First-principles data

With SevenNet-0 (machine-learned potential), we obtain for Ba₂TiSnO₆ (P4/mmm, no. 123) a cell volume per atom of 13.9 Å³ per atom.

Calculations on copper magnesium tin selenide (Cu₂MgSnSe₄) (I4̄2m, no. 121) with PET-OMat-S (machine-learned potential) yield a cell volume per atom of 24.7 Å³ per atom.